At the r²SCAN level, a free-standing 2D crystal of ZrNCl (+0.75% uniaxial strain in its plane, at right angles to a shortest lattice vector) shows a total energy per atom referenced to zero strain of 0.383 meV per atom and a uniaxial membrane stress (negative in compression) of 0.967 N/m.
According to PET-OMAD-S+D3(BJ) (machine-learned potential), MgZn4CdO6 [P3m1, No. 156] has an average volume per atom of 12.2 Å³/atom.